## C54 TiGe2
DFT-r2SCAN results
3d-projected local density of states at the Fermi level per eV per titanium atom: 0.68
4s-projected local density of states at the Fermi level per eV per germanium atom: 0.015
4p-projected local density of states at the Fermi level per eV per germanium atom: 0.12